W2MoGe2Si4 (I4mm), (110) surface, 9.1 Å film by rev-vdW-DF2 (remark: doubtful: it includes the strain energy of another functional's geometry) -> surface energy σ 2.26 J/m²